First-principles data

According to PBE, TiWO₅ [Amm2] (remark: doubtful: it includes the strain energy of another functional's geometry) has an E_f of -2.40 eV/atom. At the PBEsol level, PtPdSi₂ [Pmn2₁] (+1.2% uniaxial strain along [100]) shows a mean density of states in a window of roughly ±0.2 eV centred on EF of 0.226 states/eV per atom, an E(ε) − E(0) of 0.788 meV atom⁻¹ and an axial stress under uniaxial loading (tensile positive) of 1.395 GPa. According to MACE-MPA-0 (machine-learned potential), WMo2N3 [P-3m1] (-3% uniaxial strain along [1-100]) has an E(ε) − E(0) of 16.50 meV atom⁻¹ and an axial stress under uniaxial loading (tensile positive) of -18.16 GPa. According to BLYP, Mo₅W₃ [Im3̄m] has a mean density of states in a window of roughly ±0.2 eV centred on EF of 0.573 states/eV per atom. According to PBEsol, LaScAlBiO₆ [Pm] has an average Al-site bond length (5 nearest neighbors) of 1.882 Å. At the PBEsol level, Cs2SnGeCl6 [P4/mmm] shows a calculated energy gap of 0.21 eV. At the PBE level, GdNiSb [F-43m] shows a cell volume per atom of 21.9 Å³/atom. At the PBEsol level, TiMo₂Si₆ [C222] (+1.5% shear strain between [010] and [001]) shows an average distance from each atom to its closest neighbor of 2.513 Å, a distance from molybdenum to the closest atom in its first coordination shell of 2.543 Å and a maximum first-shell bond length around molybdenum of 2.720 Å.